Simulation summary

We ran r²SCAN on silicon-III and found that its imaginary dielectric function ε2 (interband only) at 0.5 eV is 4.2, its imaginary dielectric function ε2 (interband only) at 0.75 eV is 1.9, its imaginary dielectric function ε2 (interband only) at 1 eV is 1.8, its imaginary dielectric function ε2 (interband only) at 1.25 eV is 2.1, its imaginary dielectric function ε2 (interband only) at 1.5 eV is 2.3 and its imaginary dielectric function ε2 (interband only) at 2 eV is 4.3.